Simulation summary

C5Si in P3m1 | PBEsol | volume: 7.2 Å3/atom
Ge3Si in P3m1, (0001) in-plane biaxial strain of -1.2% | PBE0 (remark: doubtful: the step to a band edge, which was taken from another method's bands, may not hold here) | theoretical band gap: 1.49 eV
GaAl3B2N6 in P3m1, pressurized to 12 GPa | PBEsol | volume: 8.7 Å3/atom
YCu2Er in Fm-3m, fixed YCu2In cell | r2SCAN | Debye temperature ΘD from the average sound velocity: 294.7 K
LaOs3Si2 in P6/mmm, +1% uniaxial strain parallel to [11-20] | PBEsol | volume: 16.7 Å3/atom
ZrSiS4 in Cmmm | PW91 | mean density of states in a window of roughly ±0.2 eV centred on EF: 0.132 states/eV per atom
AlN in P6_3/mmc, -0.75% uniaxial strain parallel to [11-20] | MEAM (force field) | frequency of the lowest Γ-point optical mode (negative values denote imaginary frequencies): 160.4 1/cm
Sr3Pb3Nb4S16 in C2/m | PBEsol | density ρ: 4.269 g/cm3 | average distance from each atom to its closest neighbor: 2.400 angstrom | lattice parameter a: 17.27 angstrom | b: 6.774 angstrom | cell parameter along the c axis: 12.59 angstrom | lattice parameter β (conventional cell): 111.0 °
YZrCl2, two-dimensional (2D) nanosheet, +1.2% in-plane biaxial strain | r2SCAN | mean density of states in a window of roughly ±0.2 eV centred on EF: 0.755 states/eV per atom | strain energy Es: 2.666 meV/atom | mean in-plane stress (σxx + σyy)/2 (negative in compression): 1.299 N/m
Au3Ag3Sn2 in Pmm2 | revPBE | mean density of states in a window of roughly ±0.2 eV centred on EF: 0.310 states/eV per atom
CaLaAlO4 in I4mm | r2SCAN | direction-averaged hole mass mh (harmonic mean): 1.393 m_e
Ba2ZrTiO6 in Fm-3m | PBEsol | frequency of the lowest Γ-point optical mode (negative values denote imaginary frequencies): 119.2 1/cm | average high-frequency dielectric constant: 5.703 | directionally averaged long-wavelength refractive index: 2.388 | birefringence Δn (ne − no): 0.000
Rb3Sb2Cl9 in P321, fixed Cs3Sb2Cl9 cell | PBE0@PBE | theoretical direct gap Eg,dir: 3.858 eV
Ta3VO10 in Amm2 | PBE (remark: doubtful) | CBM effective mass: 1.38 m_e
PbGeC2 in P-4m2 | PET-OMat-S (machine-learned potential) | frequency of the lowest Γ-point optical mode (negative values denote imaginary frequencies): 132.1 1/cm
PtPd2Ni5Si8 in Pm, (100) plane strained biaxially by -4.5%, remaining dimensions unchanged | r2SCAN+rVV10 | mean density of states in a window of roughly ±0.4 eV centred on EF: 0.238 states/eV per atom